Computed values

Cu21Ir2Ag (space group P2/m, No. 10) | DFT (LDA) | N(E) within ~0.4 eV of E_F: 0.445 states/eV per atom
C38H52N2O2 (space group P-1) | rVV10 | formation energy per atom: -0.18 eV per atom
Ni3Pt2Mo3Mn2 (space group P4/mmm, No. 123), same cell size and shape as Mn2Fe3Pt2Ni3 | DFT (r2SCAN) (remark: doubtful) | magnetization M: 0.98 Bohr magnetons per atom
Zn4Ru2Lu3 (space group C2/m, No. 12) | PET-OMat-S (machine-learned potential) | cell volume per atom: 18.7 Å³ per atom
PdBaS2 (space group Cmcm, No. 63) | DFT (r2SCAN) (remark: doubtful) | direction-averaged hole mass m_h (harmonic mean): 1.153 m₀
CdCuNaS2 (space group P3m1, No. 156), pressure: 4.5 GPa | r2SCAN+rVV10 | cell volume per atom: 18.2 Å³ per atom
In2Ag2Au7 (space group C2/m, No. 12) | DFT (r2SCAN) | N(E) within ~0.4 eV of E_F: 0.279 states/eV per atom
ZnMg2As2 (space group Ibam, No. 72) | DFT (r2SCAN) | formation energy per atom: -0.53 eV per atom